Simulation summary

1. CdZn9 in Amm2: r2SCAN cell length a 4.445 Å, cell length b 2.777 Å, c 24.24 Å, mass density 7.778 g/cm3, nearest-neighbor distance averaged over all atoms 2.708 Å, shortest bond length from Cd to its first coordination sphere 2.777 Å
2. Ag-Cu-Al compound Ag₃Cu₄Al₅ in Cmm2, at 5 GPa: PBEsol cell length a 4.763 Å, cell length b 8.326 Å, c 8.630 Å, mass density 6.916 g/cm3, nearest-neighbor distance averaged over all atoms 2.492 Å, shortest bond length from Al to its first coordination sphere 2.445 Å
3. zirconium tin telluride (ZrSnTe₄) in P3m1, -1.6% biaxial strain in the (0001) plane: PBE+D3(BJ) cell length a 3.939 Å, c 13.27 Å, mass density 6.708 g/cm3, nearest-neighbor distance averaged over all atoms 2.911 Å, shortest bond length from Te to its first coordination sphere 2.896 Å, longest Te–neighbour distance in the first coordination sphere 2.931 Å
4. CuF2 in P42/mnm: PBEsol cell length a 4.662 Å, c 3.091 Å, mass density 5.020 g/cm3, nearest-neighbor distance averaged over all atoms 2.009 Å, shortest bond length from F to its first coordination sphere 2.009 Å, longest F–neighbour distance in the first coordination sphere 2.012 Å; vs observed: CuF2 (P21/c): density 4.85 g/cm³
5. ordered Ga₀.₅Al₀.₅As₀.₅P₀.₅ in Pm: PBEsol cell length a 5.561 Å, cell length b 3.933 Å, c 7.865 Å, mass density 3.911 g/cm3, nearest-neighbor distance averaged over all atoms 2.392 Å, lattice angle β of the conventional cell 90.01 deg
6. zinc-blende indium(III) arsenide in F-43m, -1.5% uniaxial strain along [111]: LDA cell length a 6.013 Å, mass density 5.798 g/cm3, nearest-neighbor distance averaged over all atoms 2.595 Å, shortest bond length from In to its first coordination sphere 2.595 Å, longest In–neighbour distance in the first coordination sphere 2.607 Å, mean lateral strain ε_lat 0.394 %; vs observed: unstrained InAs (F-43m): density 5.672 g/cm³ (single crystal, 293 K); unstrained InAs (cubic, F-43m): a = 6.06 Å
7. ordered WS₁.₂₅Se₀.₇₅ in Cm, +1% biaxial strain in the (100) plane: PBE+D3(BJ) cell length a 25.31 Å, cell length b 3.232 Å, c 5.596 Å, mass density 8.426 g/cm3, nearest-neighbor distance averaged over all atoms 2.446 Å, shortest bond length from W to its first coordination sphere 2.413 Å
8. tin silicide (Sn₅Si₆) in C2/c: PBEsol cell length a 9.040 Å, cell length b 8.686 Å, c 12.09 Å, mass density 5.389 g/cm3, nearest-neighbor distance averaged over all atoms 2.586 Å, lattice angle β of the conventional cell 98.33 deg